r2SCAN+rVV10 run on non-crystalline HfO2 with 6.7 surface OH groups per square nanometer, reaction tBuCOOH → O2CtBu* + H* (by O-H scission; tBuCOOH = pivalic acid), supercell area of 1.19 nm² (remark: this method missed its lab check on barriers; a lower path may exist; an unconfirmed saddle; one patch of a glass that a learned potential made; other bonds change too) finished: E_a from the adsorbed state = 0.13 eV, ΔE_TS (vs. separated reactants) = -1.44 eV
RPBE//r2SCAN+rVV10 run on initially bare a-InGaZnO4 with 7.7 HF adsorbed per nm², cell area 1.16 nm² (remark: a rebuilt layer, which a real surface needn't reach; one patch of a glass that a learned potential made) finished: ΔE_vac vs. the unmodified surface (referenced to the potential deep in the slab) = -0.31 eV
a collision-limit estimate on ωB97M(2)//PBE0-D3(BJ) run on gas-phase reaction [Mg(OtBu)2]2 → 2 Mg(OtBu)2 (remark: not checked against measurements) finished: log₁₀ of the upper-bound high-pressure-limit rate coefficient in s⁻¹ at 200 °C = -13.2, log₁₀ of the upper-bound high-pressure-limit rate coefficient in s⁻¹ at 300 °C = -7.4, log₁₀ of the upper-bound high-pressure-limit rate coefficient in s⁻¹ at 400 °C = -3.4
RPBE//rev-vdW-DF2 run on reaction Ir(acac)3(g) + 24 N2O(g) → Ir(s) + 15 CO2(g) + 21/2 H2(g) + 24 N2(g), acac: acetylacetonate (remark: this method missed its lab check, putting depositions too far uphill) finished: reaction energy (electronic) = -56.06 eV, reaction free energy ΔG(T = 200 °C, p_i = 1 bar for each gas) = -75.41 eV, reaction free energy ΔG(T = 300 °C, p_i = 1 bar for each gas) = -78.78 eV, reaction free energy ΔG(T = 400 °C, p_i = 1 bar for each gas) = -82.22 eV